DFT results

At the PBEsol level, Ni5InP (space group P4/mmm) shows a D(E) averaged from about 0.2 eV below to about 0.2 eV above EF of 0.226 states/eV per atom, a Voigt–Reuss–Hill shear modulus of 81.77 GPa, an E_VRH of 215.1 GPa, an elastic stiffness constant C11 of 282.4 GPa, an elastic stiffness constant C12 of 169.2 GPa and an elastic stiffness constant C13 of 135.5 GPa.